Calculated properties

Compound & Space group & Case & Functional & Mean isomer shift δ with respect to CaSnO$_{3}$ or SnO$_{2}$ [mm/s] \\
\hline
YPdSn$_{2}$ & P4/nmm & Mössbauer hyperfine parameters of 119Sn & DFT (r2SCAN) & 1.97 \\
Sr$_{2}$AgSn$_{3}$ & Pmm2 & Mössbauer hyperfine parameters of 119Sn & DFT (r2SCAN) & 1.96 \\